DFT results

NH2/NH-terminated β-Si3N4(0001) (6.0 NH2 nm⁻², 6.0 NH nm⁻²), reaction N-HfCl3* + NH3 → N-HfCl2(NH2)* + HCl (co-reactant's ligand exchange; following N-H* + HfCl4 → N-HfCl3* + HCl; the grafted Hf is bonded to one N and three NH2 of the surface), periodic surface cell, 1.50 nm² by r2SCAN+rVV10 -> zero-point energy correction to the activation energy from the adsorbed state 0.04 eV, ZPE contribution to the saddle-point energy relative to the separated reactants 0.10 eV, zero-point vibrational contribution to ΔE_ads in the pre-reaction state 0.06 eV, zero-point vibrational energy (ZPVE) correction to the reaction energy between separated reactants and separated products -0.09 eV
H-passivated Si(100)-2×1 with each dimer atom bonded to one H, reaction Si-H* + TiI4 → Si-I* + TiHI3, in-plane cell area 1.18 nm², pressure of the gas 10 Pa by transition-state theory on HSE06-D3(BJ)//r2SCAN+rVV10 (remark: not checked against measurements) -> −kB d ln k_des/d(1/T) of the gaseous product at 250 °C 1.03 eV, decadic logarithm of the rate constant for release of the gaseous product from the surface in s⁻¹ at 250 °C 8.5
SiC (No. 186), 4H phase, compressed in the [2-1-10] direction, lateral and shear stresses relaxed by r²SCAN -> E_strain at 12% compressive strain 294.9 meV/atom, E_strain at 14% compressive strain 418.2 meV/atom, E_strain at 16% compressive strain 569.1 meV/atom
Hf0.5Zr0.5O2 in the tetragonal P42/nmc phase with 12.5% yttrium and 12.5% niobium substitution on the cation sublattice, stress-free, Hf12Zr12Y4Nb4O64 SQS supercell, one configuration by GGA-PBEsol (remark: the same calculation in r2SCAN+rVV10 missed its lab check) -> εr^S (static, mean) 38.5, ε_min^S (static, smallest principal value) 24.0, middle eigenvalue of the static dielectric tensor at fixed strain 43.7, highest principal static relative permittivity at constant strain 47.7
OH-terminated amorphous Al2O3 (7.2 OH nm⁻²), tetrakis(tert-butoxo)hafnium adsorbed, simulation cell cross-section 2.22 nm² by transition-state theory on ωB97M-V//r2SCAN+rVV10 (remark: not checked against measurements; includes a surface proton's move; one patch of a glass that a learned potential made; the slab has a lower form) -> Arrhenius activation energy of molecular desorption at 250 °C 2.29 eV, lg(k_des/s⁻¹), molecular desorption, T = 150 °C -2.3, lg(k_des/s⁻¹), molecular desorption, T = 250 °C 2.9, lg(k_des/s⁻¹), molecular desorption, T = 350 °C 6.4, lg(k_des/s⁻¹), molecular desorption, T = 450 °C 8.9
OH-terminated amorphous SiO2 (4.1 OH nm⁻²), reaction O-H* + MoOCl4 → O-MoOCl3* + HCl at a full inhibitor layer of bis(dimethylamino)dimethylsilane (bound by SiMe2(NMe2)2 + H* → SiC4H12N* + C2H7N; 2.1 per nm²), less one molecule per cell,, simulation cell cross-section 1.45 nm² by r2SCAN+rVV10 (remark: not checked against measurements; one patch of a glass that a learned potential made; the adsorbed precursor is ionized, so this holds only at about one per cell; the reference layer relaxed to a lower form; the slab has a lower form) -> surface reaction barrier starting from the adsorbed state 0.91 eV
AlEt3 adsorbed on amorphous HfO2 with 6.7 OH per nm², undissociated, 0.84 molecules/nm² by ωB97M-V//r2SCAN+rVV10 (remark: not checked against measurements; one small patch, and a learned potential made the glass; counts from the monomer, though the vapour can be largely dimers) -> adsorption energy (negative if bound) -2.00 eV
NiAs-type PtSb (No. 194), r2SCAN-relaxed structure by GGA-PBEsol -> mean Fermi velocity vF 8.88 ×10⁵ m/s
rhombohedral BaTiO3 (R3m), Ga on Ba's site by r2SCAN with HSE06 band edges (remark: this method missed its lab check on levels) -> ZPL position for hole capture by a center of charge -1 2.70 eV, E_rel (h⁺ capture at q = -1) 1.74 eV, average phonon energy for hole capture in charge state -1 26 meV, HR factor S, lower limit (h⁺ capture, charge state -1) 67.0, ΔEb (classical, nonradiative hole capture, q = -1) 0.13 eV, spectral width of the emission at T = 300 K (h⁺ capture, initial q = -1) 0.73 eV
layer of (001)-oriented m-HfO2 with an amorphous SiO2 underlayer, interstitial Hf (charge +4; 1.4 Å into the amorphous SiO2 from the interface; nearest its centre are Hf at 0.0 Å, O at 1.9 Å and O at 2.0 Å) in a stack by PBEsol on HSE06 geometries (remark: atoms' shifts narrowly missed their lab check; one small model of the interface; includes a wider rearrangement of the stack; atoms move off their sites) -> initial-state contribution to the defect-induced O 1s binding-energy shift of an atom 3.7 Å from the defect's center 1.14 eV, initial-state contribution to the defect-induced O 1s binding-energy shift of an atom 3.8 Å from the defect's center 1.32 eV, initial-state ΔBE(O 1s) due to the defect (single atom, lower ΔBE of 2 site types 3.9 Å from defect center) 0.67 eV, defect-induced O 1s core-level binding energy shift (initial-state approximation, single atom at 3.9 Å from the defect centre, higher-valued of 2 groups there) 0.96 eV
wurtzite AlN(0001) thin-film capacitor with its top and bottom Al(001) electrodes shorted together, 8-cation-layer monodomain film, abrupt interfaces, face-centered cubic aluminum strained to match, polarization pointing from the first layer to the last by r2SCAN+rVV10 (remark: not checked against measurements; an electrode reconstructed) -> mean net Bader charge on the cations of cation layer 1 2.39 e, mean net Bader charge on the cations of cation layer 2 2.40 e, mean net Bader charge on the cations of cation layer 3 2.40 e, mean net Bader charge on the cations of cation layer 4 2.40 e, mean net Bader charge on the cations of cation layer 5 2.40 e, mean net Bader charge on the cations of cation layer 6 2.40 e
gas-phase silylation Ti(N(CH3)2)2Cl2 + SiH4 → Ti(N(CH3)2)(SiH3)Cl2 + HN(CH3)2 by ωB97M-V//ωB97X-D3(BJ) (remark: not checked against measurements) -> heat of reaction ΔH at 298 K 110.3 kJ mol⁻¹, Gibbs free energy of the products relative to the reactants at 100 °C and 1 bar 99.3 kJ mol⁻¹, Gibbs free energy of the products relative to the reactants at 200 °C and 1 bar 96.3 kJ mol⁻¹, Gibbs free energy of the products relative to the reactants at 300 °C and 1 bar 93.4 kJ mol⁻¹, Gibbs free energy of the products relative to the reactants at 400 °C and 1 bar 90.5 kJ mol⁻¹
galena (PbS) (No. 225), Ta interstitial defect (Ta(i)) by DD-RSH-CAM -> shortest Ta–S bond length, q = +5 2.30 Å
the gas-phase addition Ta((CH3)3CN)(N(CH3)2)3 + H2 → TaH((CH3)3CNH)(N(CH3)2)3 by r2SCAN-D4//ωB97X-D3(BJ) (remark: not checked against measurements) -> ΔH‡(298 K) relative to separated reactants on the singlet surface 99.3 kJ mol⁻¹
Al0.75Sc0.25N (wurtzite), Ga content 8.33% of cation sites, (0001) film, -2% biaxial strain, one Al32Sc12Ga4N48 SQS by r2SCAN+rVV10 (remark: this method missed its lab check) -> piezoelectric coupling coefficient kt^2 7.4 %
the reaction MoNF3* → MoNF2* + F* on Mo/N-terminated β-Mo2N(001) by harmonic transition-state theory on rev-vdW-DF2 (remark: this method missed its lab check on barriers) -> log10(kf/s⁻¹) at 200 °C 4.7, log10(kf/s⁻¹) at 300 °C 6.1, log10(kf/s⁻¹) at 400 °C 7.2, log10 of the reverse rate constant in s⁻¹ at 300 °C, per site at unit coverages 9.9
OH-terminated amorphous TiO2 (4.1 OH nm⁻²), reaction O-[C5H13O2Si]* + MoO2Cl2 → O-MoOCl2(O[C5H13O2Si])* at a full inhibitor layer of trimethoxy(propyl)silane (bound by Si(nPr)(OMe)3 + H* → SiC5H13O2* + CH4O; 2.0 per nm²), less one molecule per cell,, simulation cell cross-section 1.46 nm² by rev-vdW-DF2//r2SCAN+rVV10 (remark: not checked against measurements; from a constrained structure, not a true saddle; one patch of a glass that a learned potential made) -> transition-state energy referenced to the reactants at infinite separation 0.03 eV, surface reaction barrier starting from the adsorbed state 0.99 eV
OH-terminated amorphous InGaZnO4 (6.9 OH nm⁻²), reaction C6H6N* + H* → aniline at a full inhibitor layer of aniline (bound by aniline + OH* → C6H6N* + H2O; 4.3 per nm²), simulation cell cross-section 1.16 nm² by transition-state theory on r2SCAN+rVV10 (remark: this method missed its lab check on layers' densities and losses; one patch of a glass that a learned potential made; the loss may only thin the layer; the slab has a lower form) -> log₁₀ of the net reaction rate per surface site (s⁻¹) at 150 °C, side reactions ignored -3.4, log₁₀ of the net reaction rate per surface site (s⁻¹) at 250 °C, side reactions ignored -0.2, log₁₀ of the net reaction rate per surface site (s⁻¹) at 350 °C, side reactions ignored 2.0, log₁₀ of the net reaction rate per surface site (s⁻¹) at 450 °C, side reactions ignored 3.6
surface step CHCC* + O* → CCC* + OH* on the (111) face of molybdenum by optB88-vdW//rev-vdW-DF2 (remark: not checked against measurements) -> ΔE of reaction with adsorbates at infinite separation 1.16 eV
IrAl (No. 221), Al interstitial (Al(i)) by r²SCAN (remark: this method missed its lab check on diffusion in compounds; a lower path may exist) -> diffusion energy barrier 0.32 eV
the aqueous cleavage of the Si-N bond of SiF3-N(SiH3)2 (a cluster model of silicon nitride) by water (helped by H2SO4), 3 further explicit waters, etchant at 1 mol/L, its parts already together, associative path by LC-ωPBE-D3(BJ)/SMD//B3LYP-D4 (remark: this method missed its lab check) -> relative free energy ΔG of the adduct INT3 at 25 °C with the separated reactants as reference -8.9 kJ mol⁻¹, Gibbs energy of the fourth transition state relative to the separated reactants (Si-O breaks and 2 H transfers, 25 °C) 36.9 kJ/mol, free energy of the adduct INT4 relative to the isolated reactants at 25 °C 9.7 kJ mol⁻¹, Gibbs free energy at 25 °C of the fifth transition structure (breaking Si–N bond) referenced to the infinitely separated reactants 26.3 kJ mol⁻¹, free energy of the product complex with respect to the isolated reactants at 25 °C -18.1 kJ mol⁻¹
porous low-k organosilicate glass (SiCOH) with two methyl groups per three Si atoms (simulated as Si27C18O45H54), reaction Si-CH3 + H2O → Si-OH + CH4 of one molecule with one Si-CH3 bond, 1.83 Å bond selected for a low-energy activated complex, first shell of 3 O and 1 C for the attacked Si, 3 H and 1 Si for the leaving C, Si–C–neighbor angles 110°, 110°, 112° by PBE0-D3(BJ) on r2SCAN+rVV10 geometries (remark: barely checked against measurements; the glass is a bond-switching model; probably about 0.2 eV too low, to judge by coupled cluster on molecules) -> transition-state energy relative to the gas-phase molecule and pristine glass 1.76 eV, E_act with respect to the molecule's most favorable state next to the bond 2.09 eV
Cu(100) surface vacancy (fcc), unreconstructed surface by RPBE + transition-state theory with r2SCAN vibrations (remark: the same calculation in r2SCAN missed its lab check on pure metals' adatoms) -> log10 D_defect (cm²/s) at 300 °C -5.4, log10 δD_s (cm³/s) at 100 °C -21.4, log10 δD_s (cm³/s) at 300 °C -17.3, log10 δD_s (cm³/s) at 400 °C -16.1
reaction TiCpCl3* → Ti(cyclo[CCHCHCHCH])Cl3* + H* on Si-terminated C54-TiSi2(111) precovered with 8.8 Cl per nm², cell cross-section 1.36 nm^2 by r2SCAN+rVV10//rev-vdW-DF2 (remark: the same calculation in rev-vdW-DF2 missed its lab check on clean surfaces' barriers; the barrier may be too high, as the path starts above the reactants' lowest state; the surface itself rearranges; counts from the reactant's rearranged layer; the top may be too high, as its layer is in a higher form than the reactant's; the search may have missed a lower arrangement of the layer; may include a further rebuilding of the surface) -> apparent activation barrier, referenced to the gas-phase reactant 2.12 eV, difference in gas-referenced transition-state energy between the covered and clean surfaces (covered − clean) 1.69 eV